Relaxed structures from a DFT study of the aqueous cleavage of the Si-O bond of SiF3-OSi(OH)3 (a cluster model of SiO2) by F⁻; 6 further explicit waters

They can include metastable forms and fragments. Learned potentials proposed many of the starting structures.

The reactants' complex (4 F, 15 H, 10 O and 2 Si atoms, charge -1, singlet), relaxed in B3LYP-D4 in a continuum of water:
31
pbc="F F F"
O 0.63 1.236 1.525
Si -0.828 0.499 1.562
O -0.941 -0.623 2.722
O -2.012 1.584 1.763
O -1.02 -0.22 0.08
Si -1.768 -1.089 -0.997
F -2.341 -2.461 -0.441
F -3.058 -0.334 -1.549
F -0.886 -1.404 -2.275
F 0.885 -2.335 2.47
O 2.629 -0.495 1.776
O 0.602 -2.796 -0.078
O 1.469 1.579 -1.171
O -2.6 2.929 -0.456
O -0.939 1.942 -2.371
O 2.415 -1.026 -0.996
H 1.432 0.647 1.667
H -0.233 -1.352 2.69
H -2.258 2.132 0.962
H 2.754 -0.678 0.82
H 2.064 -1.251 2.093
H 0.697 -2.698 0.911
H 0.731 -3.738 -0.262
H 1.807 0.657 -1.238
H -0.035 1.802 -1.983
H 1.188 1.642 -0.235
H -2.419 3.878 -0.378
H -1.988 2.605 -1.17
H -0.806 2.552 -3.111
H 3.072 -1.448 -1.568
H 1.758 -1.735 -0.76

The products' complex (4 F, 15 H, 10 O and 2 Si atoms, charge -1, singlet), relaxed in B3LYP-D4 in a continuum of water:
31
pbc="F F F"
O 2.173 2.008 -1.184
Si 1.687 0.825 -0.146
O 1.025 -0.369 -1.052
O 2.999 0.219 0.609
O 0.608 1.486 0.881
Si -2.648 0.75 -1.362
F -2.712 1.108 0.234
F -4.083 0.494 -2.105
F -2.608 -0.912 -0.946
F -2.745 2.396 -1.733
O 0.731 -2.803 0.369
O 2.198 -1.696 2.36
O -0.178 -0.219 2.798
O -1.756 -2.003 1.37
O 0.243 2.629 -3.143
O -1.218 0.561 -2.173
H 2.567 2.814 -0.815
H 0.158 -0.147 -1.486
H 0.648 -0.741 2.875
H 2.779 -2.285 2.865
H 0.852 -2.029 -0.224
H -0.822 1.379 -2.573
H 1.727 -2.262 1.692
H 0.263 0.9 1.612
H -0.806 -0.834 2.353
H -2.447 -2.554 1.767
H -0.168 -2.666 0.741
H -0.119 3.51 -2.961
H 0.971 2.517 -2.493
H 2.838 -0.473 1.3
H -2.156 -1.603 0.568

An intermediate (4 F, 15 H, 10 O and 2 Si atoms, charge -1, singlet), relaxed in B3LYP-D4 in a continuum of water:
31
pbc="F F F"
O 1.178 2.903 0.133
Si 0.181 1.682 -0.304
O -0.048 1.638 -1.947
O -1.245 2.065 0.388
O 0.765 0.253 0.185
Si 1.466 -1.216 -0.454
F 1.476 -1.886 1.089
F 3.051 -0.605 -0.297
F 2.07 -2.671 -1.077
F 1.341 -0.64 -2.059
O -3.185 0.148 0.16
O -0.097 -0.031 2.808
O -1.966 -0.562 -2.208
O -1.785 -1.728 1.544
O 3.736 2.008 -0.024
O -0.277 -1.935 -0.67
H 2.144 2.685 0.077
H 0.541 0.983 -2.369
H -2.578 -0.329 -1.472
H 0.55 -0.467 3.382
H -2.841 -0.575 0.739
H -0.866 -1.449 -1.325
H -1.224 -1.19 2.164
H 0.351 0.046 1.932
H -1.475 0.268 -2.365
H -2.102 -2.493 2.046
H -4.105 0.302 0.422
H 3.544 1.052 -0.142
H 4.195 2.274 -0.836
H -1.992 1.424 0.303
H -0.804 -1.955 0.178

An intermediate (4 F, 15 H, 10 O and 2 Si atoms, charge -1, singlet), relaxed in B3LYP-D4 in a continuum of water:
31
pbc="F F F"
O 1.266 2.624 0.565
Si 0.273 1.345 0.406
O 0.415 0.76 -1.121
O -1.213 1.927 0.736
O 0.595 0.134 1.455
Si 1.624 -1.084 1.828
F 0.364 -1.972 2.58
F 2.406 -1.072 3.261
F 1.825 -2.335 0.794
F 2.977 -0.328 1.119
O -3.183 0.07 0.815
O 2.65 1.268 -2.63
O -3.434 0.018 -1.94
O -1.779 -2.257 0.947
O 3.784 1.982 -0.215
O -1.048 -1.394 -1.622
H 2.216 2.491 0.303
H -0.093 -0.077 -1.338
H -3.471 0.125 -0.961
H 1.818 1.024 -2.156
H -2.748 -0.808 0.963
H -1.89 -0.94 -1.861
H -1.044 -2.231 1.597
H 2.982 0.437 -3.003
H -3.256 0.908 -2.281
H -2.22 -3.111 1.075
H -3.888 0.142 1.476
H 3.746 1.139 0.276
H 3.526 1.731 -1.135
H -1.958 1.277 0.812
H -1.242 -1.792 -0.744

An intermediate (4 F, 15 H, 10 O and 2 Si atoms, charge -1, singlet), relaxed in B3LYP-D4 in a continuum of water:
31
pbc="F F F"
O -1.887 0.457 1.025
Si -0.836 1.627 0.535
O -1.676 2.334 -0.696
O -0.607 2.758 1.714
O 0.558 1.021 0.037
Si 2.104 0.633 0.73
F 3.601 0.146 1.399
F 2.703 2.21 0.5
F 1.564 1.082 2.31
F 2.691 0.192 -0.837
O -0.65 -1.271 2.641
O -1.498 0.402 -2.851
O 0.317 -2.22 -0.842
O -2.207 -1.501 -0.848
O 1.051 -0.691 -2.787
O 1.504 -1.066 0.999
H -1.514 -0.173 1.705
H -1.351 3.181 -1.034
H -0.671 -2.03 -0.773
H -1.576 1.168 -2.247
H -0.452 -0.912 3.519
H 2.215 -1.643 1.315
H -2.255 -0.808 -0.144
H -1.875 -0.334 -2.326
H 0.616 -1.716 -1.682
H -2.935 -2.119 -0.681
H 0.204 -1.214 2.137
H 0.211 -0.174 -2.856
H 1.635 -0.182 -2.181
H 0.191 2.562 2.239
H 0.824 -1.72 -0.023

An intermediate (4 F, 15 H, 10 O and 2 Si atoms, charge -1, singlet), relaxed in B3LYP-D4 in a continuum of water:
31
pbc="F F F"
O 2.106 2.31 -1.014
Si 1.774 0.774 -0.635
O 2.049 -0.278 -1.861
O 2.754 0.365 0.59
O 0.179 0.613 -0.123
Si -1.428 0.502 -1.252
F -0.338 0.934 -2.485
F -2.709 0.452 -2.335
F -1.679 2.168 -0.932
F -1.047 -1.132 -1.5
O 0.02 -2.962 0.283
O 2.081 -1.959 1.717
O 0.027 -0.105 2.378
O -2.004 -1.895 1.87
O 0.151 4.038 -1.567
O -2.343 0.075 0.141
H 1.388 2.957 -1.258
H 1.396 -0.227 -2.58
H 0.808 -0.689 2.457
H 2.693 -2.647 2.018
H -0.192 -2.339 -0.44
H -2.736 0.84 0.583
H 1.389 -2.41 1.162
H 0.053 0.353 0.858
H -0.733 -0.73 2.418
H -2.821 -2.164 2.314
H -0.708 -2.796 0.922
H -0.603 3.429 -1.408
H 0.101 4.263 -2.509
H 2.629 -0.534 0.996
H -2.256 -1.207 1.191

An intermediate (4 F, 15 H, 10 O and 2 Si atoms, charge -1, singlet), relaxed in B3LYP-D4 in a continuum of water:
31
pbc="F F F"
O -1.015 -1.046 -2.846
Si -0.198 0.08 -2.004
O 0.242 1.222 -3.086
O -1.166 0.685 -0.825
O 1.124 -0.577 -1.311
Si 2.028 -0.717 0.046
F 2.682 0.852 -0.079
F 3.541 -1.312 -0.123
F 1.478 -2.266 0.41
F -0.475 2.893 0.193
O -1.959 -3.016 -1.247
O 0.984 2.172 2.125
O -2.293 -1.174 0.796
O 1.373 -0.211 1.554
O -0.46 -1.479 2.751
O 1.554 3.01 -1.492
H 1.242 0.818 1.808
H 0.766 1.958 -2.675
H -0.918 1.568 -0.393
H -2.802 -3.392 -1.544
H -2.184 -2.463 -0.462
H -0.279 -2.425 2.864
H 0.478 2.227 2.95
H -1.943 -0.419 0.253
H -3.198 -0.928 1.042
H 0.368 2.506 1.393
H -1.38 -1.814 -2.332
H -1.199 -1.424 2.088
H 0.67 -0.791 2.05
H 2.14 2.367 -1.051
H 0.797 3.098 -0.855

An intermediate (4 F, 15 H, 10 O and 2 Si atoms, charge -1, singlet), relaxed in B3LYP-D4 in a continuum of water:
31
pbc="F F F"
O -1.004 -1.049 -2.83
Si -0.198 0.101 -2.012
O 0.181 1.253 -3.108
O -1.194 0.686 -0.833
O 1.154 -0.474 -1.328
Si 2.026 -0.704 0.053
F 2.773 0.848 -0.094
F 3.52 -1.362 -0.132
F 1.401 -2.272 0.279
F -0.408 2.936 0.31
O -1.965 -3.014 -1.241
O 0.898 2.199 2.12
O -2.292 -1.194 0.814
O 1.451 -0.22 1.545
O -0.472 -1.601 2.821
O 1.658 2.937 -1.516
H 1.147 1.22 1.913
H 0.76 1.958 -2.722
H -0.939 1.53 -0.38
H -2.812 -3.374 -1.545
H -2.185 -2.465 -0.45
H -0.33 -2.556 2.904
H 0.379 2.193 2.941
H -1.95 -0.438 0.274
H -3.197 -0.953 1.063
H 0.232 2.58 1.251
H -1.37 -1.811 -2.307
H -1.184 -1.504 2.141
H 0.814 -0.828 2.007
H 2.177 2.248 -1.051
H 0.932 3.132 -0.887
